First-principles data

At the r²SCAN+rVV10 level, a lone Ga ad-atom on Ru(0001) shows a closest Ru separation at the energetically most favourable adsorption site of 2.48 Å, an adatom height at the lowest-energy site, relative to the outermost atom of the clean surface of 1.88 Å, a Bader charge at the most stable site of 0.27 e and an unsigned Hirshfeld spin moment of the adatom in its ground-state adsorption site of 0.00 μB.
At the rev-vdW-DF2 level, a single Y adatom on bare RuAl(110) shows a shortest distance to an Ru atom at the transition state of the lowest-barrier hop of 2.32 Å, a h_TS of the easiest hop (zero at the clean surface's outermost atom) of 2.17 Å, a net Bader charge at the saddle point of the lowest-energy hopping path of 1.17 e and a Hirshfeld spin moment (absolute value) of the diffusing adatom at the top of the lowest hopping barrier of 0.00 μB.